Q: What does r2SCAN give for the Σ99 (771)[1-10] symmetric tilt grain boundary in fcc Cu (pulled along its normal at 0 K with the lateral lattice held, 66-site bicrystal 2.5 Å across at its narrowest with boundaries 12 Å apart, 450 eV cutoff, strain counted from the clean bicrystal's length, tension positive) (remark: a lower structure of the boundary exists)?
A: The normal stress (at 0% strain) is 0.4 GPa, the normal stress (at 3% strain) is 5.9 GPa and the normal stress (at 6% strain) is 9.7 GPa.